Simulation summary

At the DFT (PBE) level, the (11-20) surface of MgZnO2 (R-3m) (7.5 Å film) shows a valence band maximum below the vacuum level of 4.7 eV.
According to DFT-LDA, the (001) surface plane of La$_2$SO$_6$ (No. 15) (4.0 Å thick film) has a valence band maximum below the vacuum level of 5.6 eV.